Simulation summary

When a La–Y defect pair (LaZr–YHf) in HfZrO$_4$ (HZO) (space group Pc) (polar orthorhombic phase, Hf and Zr in alternate (001) planes, charge -1, spin 1/2, about C1 symmetry, nucleus: O with 1 O at 2.08 Å, 2 Hf at 2.19 to 2.34 Å and 2 Zr at 2.21 to 2.27 Å, 2.08 Å from the atom with the most spin) is calculated with HSE06 (remark: this charge is never the stable one), the a$_{iso}$(¹⁷O) is -71.1 MHz, the axial component of the ¹⁷O hyperfine tensor, (A∥ − A$_{iso}$)/2 is -64.7 MHz, the ¹⁷O quadrupolar coupling constant C$_Q$ is -6.32 MHz, the asymmetry parameter η is 0.22, the N↑ − N↓ in the atom's Voronoi cell is 0.395 electrons and the s-orbital spin population in the atom's PAW sphere is 0.011 electrons.

When an Fe atom at an interstitial site inside a suspended 1T-PtSe$_2$ monolayer is calculated with HSE06 (remark: not checked against measurements), the binding energy of the free neutral atom to the sheet (positive if bound) is 2.07 eV.

We ran LDA on antipolar orthorhombic (Pbca) Hf$_{0.5}$Zr$_{0.5}$O$_2$ co-doped with 3.12 cat.% Ca and 3.12 cat.% W (cell and ions relaxed to zero stress, single Hf$_{15}$Zr$_{15}$CaWO$_{64}$ SQS cell) (remark: not checked against measurements) and found that its energy difference from the polar Pca2_1 phase, E − E(Pca2_1) is -17.1 meV per formula unit.

When an N atom (in H8NSi3; bonded to 3 Si) of reacted trisilylamine (split into H8NSi3 (on Cu and O) and H (on Cu)) on clean (111) surface of Cu$_2$O (adsorbed at a surface density of 0.81 × 10¹⁴ per cm²) is calculated with r2SCAN ΔSCF on r2SCAN+rVV10 geometries (remark: not checked against measurements; another termination may be more stable; the surface is metastable, as it has a lower form; other products may be lower), the N 1s binding energy shift relative to N bonded to 3 Si in gas-phase SiH$_3$(NSi$_2$H$_6$) is -0.63 eV, the ΔBE_initial(N 1s) vs. N bonded to 3 Si in SiH$_3$(NSi$_2$H$_6$)(g) is 1.12 eV and the final-state contribution to the N 1s core-level shift relative to N bonded to 3 Si in gas-phase SiH$_3$(NSi$_2$H$_6$) is -1.75 eV.

When an ordered monolayer of the phosphonic acid C7H9O3P (R-PO(OH)2 → RPO3H* + ½ H2, R = benzyl) on clean Ir(111) single-crystal surface (surface density 4.49 molecules per nm², 2 in each cell) is calculated with BEEF-vdW on rev-vdW-DF2 geometries (remark: not checked against measurements), the work function Φ of the uncoated substrate is 5.72 eV.

When V_O in a-In-Zn-O (In:Zn = 1:2) (average over samples) is calculated with HSE06 (relaxed in HSE06) + transition-state theory with r2SCAN prefactors (remark: a learned potential made the glass; not checked against measurements), the defect diffusivity at 100 °C in charge state +2, as log10(D in cm²/s) is -17.9.

We ran r²SCAN on polar o-Hf$_{0.5}$Zr$_{0.5}$O$_2$ with 6.25% of the cations replaced by Sn (+2% biaxially strained (001) film, disorder represented by a single Hf$_{15}$Zr$_{15}$Sn$_2$O$_{64}$ SQS, concerted polarization flip, polar and spacer layers exchanging roles) (remark: not checked against measurements) and found that its energy barrier to polarisation reversal, ΔE$_b$ is 5.3 meV per formula unit, its end-point energy difference of the switching path (final minus initial) at fixed dopant arrangement is 0.0 meV per formula unit and its P$_s$ = ΔP/2 along the c axis is 38.7 μC/cm².

When an ordered monolayer of the carboxylic acid C7H5F9O2 (R-COOH → RCOO* + ½ H2, R = 1H,1H,2H,2H-perfluorohexyl) on bare (110) surface of NiAl (surface density 2.89 molecules per nm², 1 in each cell) is calculated with BEEF-vdW on rev-vdW-DF2 geometries (remark: not checked against measurements), the monolayer formation energy per molecule from the uncoated substrate and the vapor (negative values favorable) is -1.87 eV and the work function Φ of the uncoated substrate is 4.91 eV.

We ran r2SCAN + T-matrix on substitutional Ir (IrSi) in silicon-I (q = -1) (remark: not checked against measurements; rough, as its electronic state depends on the k-points) and found that its lowest phonon scattering resonance frequency (sharp or broad) from phase-shift analysis is 1.5 THz.

We ran HSE06 on r2SCAN geometries on an O atom (bonded to 2 In, 1 Ga and 1 Zn; 3.24 Å from the defect) at an O vacancy (charge 0; the missing O was bonded to 1 In, 1 Ga and 1 Zn; nearest metals Zn at 1.5 Å, In at 1.6 Å, Ga at 2.6 Å, Ga at 3.3 Å and In at 3.7 Å) in a-InGaZnO$_4$ cooled at a rate of 3 × 10¹² K/s (remark: such values missed their lab check; a learned potential made the glass) and found that its ¹⁷O quadrupole coupling C_Q (eQV_zz/h) is 1.91 MHz.

When the reaction Ge-Se + HF → Ge-F + H-Se of one molecule with one Ge-Se bond in glassy GeSe$_2$ (average of 3 typical bonds) is calculated with r2SCAN on r2SCAN+rVV10 geometries (remark: barely checked against measurements; a learned potential made the glass; probably about 0.2 eV too low, to judge by coupled cluster on molecules; a higher saddle may lie on the way), the activation energy E$_a$ from the lowest-energy pre-reaction state at the bond is 1.33 eV.

We ran ωB97X-D3(BJ) on a ligand-exchange intermediate for WBr5(g) + AlI3(g) → WBr4I(g) + AlBrI2(g) (spin doublet, holding both the reactant bond and the product bond) and found that its entropy change from the isolated reactants at 298 K and 1 bar is -188.6 J/(mol K), its total Hirshfeld charge of the reactant 1 fragment is 0.08 e and its integrated spin density on the atoms of reactant 1 is 0.97.

When migration of H along a Σ3 [1$\bar{1}$0](112) symmetric tilt grain boundary in fcc-Al is calculated with r²SCAN (remark: this method missed its lab check), the diffusion barrier of interstitial H along [1$\bar{1}$0] is 0.13 eV and the diffusion barrier of interstitial H along [11$\bar{1}$] is 0.29 eV.

When C$_5$H$_{10}$NO$_2$S⁻ binding to [Cu(H$_2$O)$_4$]⁺ in water to give [Cu(C$_5$H$_{10}$NO$_2$S)(H$_2$O)$_2$] with release of 2 H$_2$O (ligand, in any protonation state: L-methioninate) is calculated with PBE0-D3(BJ)/SMD//B3LYP-D4 with 12 explicit outer waters (remark: the same calculation in ωB97M-V/SMD missed its lab check; the method's mean absolute error on like measurements is 3.3 log units), the log stability constant (log₁₀ K) at 25 °C is 11.1.

We ran HSE06 on r2SCAN geometries on an O atom (bonded to 4 In at 2.11 to 2.25 Å) in amorphous In-Ga oxide (In:Ga = 3:1) (defect-free, quenched sample 7) (remark: such values missed their lab check; a learned potential made the glass) and found that its ¹⁷O quadrupole coupling C_Q (eQV_zz/h) is 3.68 MHz.

We ran HSE06 on a Ca atom occupying a Si lattice site (CaSi) in 4H-silicon carbide (space group P6$_3$mc) (4H stacking, Q = 0 e, electron spin 1, quasi-cubic (k) Si position, symmetry ≈ Cs) and found that its total spin population on the C atoms is 1.81 electrons, its total spin population on the Ca atoms is 0.14 electrons and its total spin population on the Si atoms is 0.06 electrons.

We ran HISS on carbon substituting for oxygen near the interface of amorphous HfO$_2$ on amorphous In$_3$GaZn$_2$O$_8$ (depth in a-In$_3$GaZn$_2$O$_8$ = 6.4 Å, relative to interface 2) (remark: one site in one model; the glass itself may hold the carrier; includes a wider rearrangement of the stack; the same calculation in HSE06 missed its lab check) and found that its Fermi level above the amorphous In$_3$GaZn$_2$O$_8$ VBM at which charge states +6 and +4 have equal formation energy is 2.71 eV.

When a Cd–Ga defect pair (Cd$_{Ga}$–Ga$_{i}$) in wurtzite gallium nitride (charge +1, spin 1/2, about Cs symmetry, nucleus: N with 4 Ga at 1.93 to 1.99 Å, 1.93 Å from the atom with the most spin) is calculated with r2SCAN on HSE06 geometries (remark: this charge is never the stable one; in a test radical the isotropic part was over 25% off the all-electron value), the isotropic ¹⁴N hfcc is 29.3 MHz and the ¹⁴N anisotropic hyperfine constant b (A∥ = a + 2b) is 4.14 MHz.

When the F interstitial (F$_{i}$) in NiSi$_2$ (nickel disilicide) (space group Fm$\bar{3}$m) (energetically preferred site, F with 8 Si and 6 Ni neighbors) is calculated with r²SCAN, the Bader charge on F is -0.91 e and the fluorine atomic volume V from Bader partitioning is 8.2 Å3.

When Rh on Si's site in β-Si3N4 (space group P63/m) (charge -2, spin 3/2, about Cs symmetry, nucleus: Rh with 4 N at 2.00 to 2.07 Å, part of the defect and with the most spin) is calculated with r2SCAN on HSE06 geometries (remark: transition-metal guests' couplings missed their lab check; the orbital term is left out, and may be large), the ¹⁰³Rh isotropic hyperfine parameter a is 46.9 MHz and the anisotropic ¹⁰³Rh hyperfine constant b (A∥ = a + 2b) is -3.98 MHz.

When an isolated slab with 6 metal-atom layers built from bulk P21/c HfO$_2$ in the (111) orientation (clean surfaces, 2 Gd substituting for Hf and 1 O vacancy per 49 Å² cell, dopants in the central layers) is calculated with LDA on r2SCAN+rVV10 geometries (remark: not checked against measurements), the E$_{sol}$ (from bixbyite Gd$_2$O$_3$, releasing m-HfO$_2$) is 0.697 eV per Gd and the magnitude of the doping-induced change in the vacuum-level step is 0.23 eV.

When InGaZnO$_4$ (space group R3m) with 6.25% Sc substitution on the Zn sublattice (7.7×10²⁰ cm⁻³) (layered Ga/Zn ordering, periodically repeated neutral impurities, r2SCAN lattice of the pure host crystal, spin-orbit coupling not included) is calculated with r²SCAN (remark: not checked against measurements), the doping-induced valence band edge shift (aligned at the host cores) is -0.072 eV, the Bloch spectral weight of the VB edge is 86 %, the Sc character of the VBM is 0.3 %, the E$_C$(doped) − E$_C$(undoped) with the host cores aligned is 0.006 eV, the conduction-band-edge spectral weight after doping is 99 % and the CBM weight on Sc is 0.4 %.

We ran harmonic transition-state theory on rev-vdW-DF2 on the reaction CH3OH* → CH3* + OH* on Rh(111) precovered with 1.9 (EtCp) per nm² (1.57 nm² cell) (remark: this method missed its lab check on clean surfaces' barriers) and found that its log10(k$_f$/s⁻¹) at 200 °C is -9.1, its log10(k$_f$/s⁻¹) at 300 °C is -5.4, its log10(k$_f$/s⁻¹) at 400 °C is -2.7, its log10 k$_b$ (s⁻¹ per site, unit coverages) at 300 °C is -6.2 and its log10 of the reactive sticking probability at 300 °C, assuming no blocking by the layer is -15.8.

When an O atom (bonded to 2 Ga and 2 Zn; 3.32 Å from the defect) at an O vacancy holding two H (charge +2; as one H on metal and a hydroxyl; the missing O was bonded to 2 Ga and 1 Zn; nearest metals Ga at 1.5 Å, Zn at 2.4 Å, Ga at 2.5 Å, Zn at 3.1 Å and Zn at 3.3 Å) in amorphous Ga-Zn oxide (Ga:Zn = 1:1) is calculated with HSE06 on r2SCAN geometries (remark: such values missed their lab check; a learned potential made the glass), the ¹⁷O quadrupole coupling C_Q (eQV_zz/h) is 3.05 MHz.

We ran B3LYP-D4/C-PCM on the first transition state in the aqueous cleavage of the Ge-Ge bond of Ge(GeH3)2(OH)-GeH3 (a cluster model of germanium) by water (helped by NH3) (3 further explicit waters, etchant at 1 mol/L, associative path; at this point: Ge-O forms and H transfer) and found that its d(Ge–Ge) for the bond to the leaving group is 2.442 angstrom, its magnitude of the imaginary wavenumber is 188 cm^-1, its Ge···O distance for the bond being formed is 2.559 angstrom and its attack angle relative to the bond to the leaving group is 81 deg.

We ran r²SCAN on a Zn atom (bonded to 4 O; 3.49 Å from the defect) at an O vacancy (charge +2; the missing O was bonded to 2 In and 2 Zn; nearest metals Zn at 2.4 Å, In at 2.5 Å, Zn at 2.7 Å, In at 2.8 Å and Zn at 2.9 Å) in a-In-Zn-O (cation ratio In:Zn = 1:1) (remark: not checked against measurements; a learned potential made the glass; without the cell's charged background, about 0.2 eV higher per unit of positive charge; with the core hole its sign may differ) and found that its initial-state Zn 1s core-level shift (CLS) from the mean Zn binding energy in the defect-free film is -0.17 eV and its ΔE$_B$(Zn 1s, initial state) with respect to the same site in the defect-free cell is 0.32 eV.

We ran rev-vdW-DF2 on CH$_3$CHCHC(CH$_3$)O on the (101) face of Al/Cu-terminated θ-CuAl$_2$ (remark: this method missed its lab check) and found that its ΔE$_{ads}$ (negative for stable adsorption) is -1.79 eV and its formation energy E$_f$ with respect to gaseous CH$_4$, H$_2$O and H$_2$ is 3.61 eV.

When a Zn atom (bonded to 4 O; 3.60 Å from the defect) at an O vacancy holding two H (charge 0; as two H on metals; the missing O was bonded to 4 Zn; nearest metals Zn at 1.8 Å, Zn at 2.1 Å, Zn at 2.4 Å, Zn at 2.8 Å and Ga at 3.4 Å) in amorphous mixed oxide of indium, gallium and zinc in the atomic proportions 1:3:6 is calculated with LAK on r2SCAN geometries (remark: such values missed their lab check; a learned potential made the glass), the C_Q (e²qQ/h) of ⁶⁷Zn is 26.3 MHz.

We ran r²SCAN on interstitial Sn (Sn$_{i}$) diffusion in Pd$_2$Si (palladium silicide) (space group P$\bar{6}$2m) (remark: not checked against measurements; a lower, disordered structure isn't counted) and found that its migration barrier E$_m$ (∥ [001]) is 2.85 eV, its barrier to long-range 3D migration is 2.99 eV and its solution energy at the highest saddle point, relative to bulk Sn is 3.43 eV.

When a C atom (bonded to 3 H and C; 2.4 Å above the adsorbate-free surface's top heavy atom) of intact adsorbed acetylacetone (enol) on hydroxylated α-Al2O3(0001), with 5.1 terminal OH and 5.1 bridging OH per nm² (coverage 0.73 per nm²) is calculated with PBEsol ΔSCF on r2SCAN+rVV10 geometries (remark: not checked against measurements; a bond of the surface opens), the C 1s XPS chemical shift vs. C bonded to 3 H and one C (1.49 Å bond to its heavy neighbor) in gaseous acetylacetone is 0.57 eV.

We ran LAK on r2SCAN geometries on an O atom (bonded to 4 Ga; to 3 Ga without the defect; 3.19 Å from the defect) at an O vacancy (charge 0; the missing O was bonded to 2 Ga; nearest metals Ga at 1.6 Å, Ga at 1.7 Å, Ga at 2.6 Å, In at 3.3 Å and In at 3.5 Å) in a-In-Ga-O (cation ratio In:Ga = 1:2) (remark: such values missed their lab check; a learned potential made the glass) and found that its ¹⁷O quadrupole coupling C_Q (eQV_zz/h) is -3.86 MHz.

When the third transition state in the aqueous cleavage of the Ti-O bond of TiF3-OSi(OH)3 (a cluster model of a silicate of Ti) by H3PO4 (3 further explicit waters, etchant at 1 mol/L, a path on which the metal first binds the new group; at this point: Ti-O breaks) is calculated with B3LYP-D4/C-PCM, the distance between the central Ti and the leaving O is 3.311 angstrom and the magnitude of the imaginary wavenumber is 49 cm^-1.